{"formula": "monoclinic HfO2", "case": "zirconium-hydrogen pair (Zr_{Hf}–H_{i})", "xc": "DFT-HSE06", "association energy for Fermi level at the host's own trapped hole's level (positive if bound) [eV]": 0.00, "association energy for Fermi energy at mid-gap (positive if bound) [eV]": 0.00, "association energy for Fermi energy at the conduction band edge (positive if bound) [eV]": -0.03, "association energy for neutral pair from neutral constituents (positive if bound) [eV]": 0.30}